First-principles data

Within r2SCAN meta-GGA, an O atom (bonded to 4 In; 3.55 Å from the defect) at an O vacancy (charge 0; the missing O was bonded to 4 In; nearest metals In at 1.9 Å, In at 2.2 Å, In at 2.3 Å, In at 2.7 Å and In at 3.9 Å) in amorphous phase of In-Ga-Zn-O with 4:1:1 cation stoichiometry (remark: not checked against measurements; a learned potential made the glass; with the core hole its sign may differ) is found to have an O 1s binding energy shift in the initial-state approximation, relative to the O mean in the pristine film of 0.16 eV and an O 1s binding energy shift without final-state effects, relative to the same atom in the absence of the defect of -0.06 eV.
Within r2SCAN meta-GGA, an O atom (bonded to 1 In and 2 Ga; 4.00 Å from the defect) at interstitial H (charge -1; as a hydroxyl; nearest metals Ga at 2.4 Å, In at 2.5 Å, In at 2.7 Å, In at 2.9 Å and In at 3.0 Å) in amorphous In-Ga oxide (In:Ga = 2:1) (remark: not checked against measurements; a learned potential made the glass; the structure isn't a minimum in HSE06; it may ionize in a larger cell; metals trap two of the electrons, and in HSE06 such forms are almost never as stable as charge +1; without the cell's charged background, about 0.2 eV higher per unit of positive charge; with the core hole its sign may differ) is found to have an O 1s binding energy shift in the initial-state approximation, relative to the O mean in the pristine film of 0.02 eV and an O 1s binding energy shift without final-state effects, relative to the same atom in the absence of the defect of 0.07 eV.